Computed values

DFT (PBEsol) predicts that Ga5P3As2 in R3m has a D_calc of 4.657 g/cm^3, a mean nearest-neighbour distance of 2.372 angstrom, a unit cell dimension a of 3.907 angstrom, a c of 47.85 angstrom and a mean distance between the gallium site and the 4 closest atoms of 2.393 angstrom.